DFT results

crystal	space group	method	bulk modulus [GPa]
GeSi2As3	C2/m	r²SCAN+D4	31
Ti8C3N2	C2/m	PBEsol	184
Ca3Fe2Re2O12	P1	r2SCAN	154
Zr7Se	Fm-3m	r2SCAN	91
Sb4Te5Se	P2/m	r²SCAN+rVV10	31
Gd3YMo6O24	P1	r2SCAN	77
Ag7CuCr8Zr8S32	Fmm2	r2SCAN	80
CaCo2O4	I4_1/a	r²SCAN+U	129